DFT results

formula, symmetry, case, functional, remark, surface energy σ [J m-2]
ZrNbGa (100), P4/nmm, slab thickness = 7.6 Å, optB88-vdW, doubtful: it includes the strain energy of another functional's geometry, 2.15